Simulation summary

Q: What does RPBE//rev-vdW-DF2 give for incoming H atom adsorbed on Ru(0001) with 2.5 CN per nm² already on the surface (1.59 nm² cell) (remark: the same calculation in rev-vdW-DF2 missed its lab check on clean surfaces)?
A: The formation energy (against H2(g)) is -0.43 eV.

Task: estimate the rev-vdW-DF2 result for Si<sub>2</sub>/Mo(321) (remark: this method missed its lab check; an adsorbate's atoms are at most weakly bonded to each other).
Answer: formation energy (against SiH4(g) and H2(g)) -3.45 eV